Simulation summary

A surface Rh atom (bonded to 9 Rh, and to N and Ta of the adsorbate; 0.3 Å above the adsorbate-free surface's top heavy atom) beside intact adsorbed Ta(NMe2)5 on bare Rh(111) surface (areal coverage of 1.01 per square nanometer) was studied in PBEsol ΔSCF on r2SCAN+rVV10 geometries (remark: its lab check passed, but had no case like this; at best metastable, as a reacted form is lower), where its Fermi-referenced Rh 3d5/2 XPS binding energy calibrated to a single measured peak equals 307.19 eV and its Rh 3d5/2 core-level shift with respect to the substrate line equals -0.02 eV.